DFT results

MnBPb in P2_1/m, monoclinic, +−+− spin arrangement | HSE06 hybrid DFT | net spin moment: 0.00 Bohr magnetons per atom
ZrFe2Sn in Fm-3m, on the lattice of ZrRu2Sn | r2SCAN+SOC | net spin moment: 1.07 Bohr magnetons per atom
CrSn2TaO8 in Immm | HSE06 hybrid DFT | net spin moment: 0.25 Bohr magnetons per atom
Mn3CoRuGe3 in P6_322, hexagonal | MS-B86bl | net spin moment: 1.29 Bohr magnetons per atom
fcc nickel, under uniaxial strain of -0.75% in the [111] direction | vdW-DF-cx | net spin moment: 0.62 Bohr magnetons per atom; vs lab value: unstrained Ni (Fm-3m): saturation moment per atom = 0.606 μB (extrapolated to 0 K)
ordered MnSe0.75S0.25 in P-43m, cubic | HSE06 hybrid DFT (remark: not the ground state) | net spin moment: 2.50 Bohr magnetons per atom
MnPd4Pt in C2/m, monoclinic, (001) plane strained biaxially by +3%, remaining dimensions unchanged | GGA-PBEsol | net spin moment: 0.00 Bohr magnetons per atom
EuNiSn3 in I4mm, +1.6% biaxial strain in the (001) plane | GGA-PBEsol | net spin moment: 1.37 Bohr magnetons per atom
TiZnSn in P6_3/mmc, hexagonal | PBEsol+SOC | net spin moment: 0.27 Bohr magnetons per atom
GdNbO4 in C2/c, -2% uniaxial strain along [010] | PBE0 | net spin moment: 1.17 Bohr magnetons per atom
CoNiCl6 in P-31m, trigonal | MS2 | net spin moment: 0.12 Bohr magnetons per atom
K3NiO2 in P4_2/mnm, tetragonal, (110) plane strained biaxially by -3%, remaining dimensions unchanged | GGA-PBEsol | net spin moment: 0.17 Bohr magnetons per atom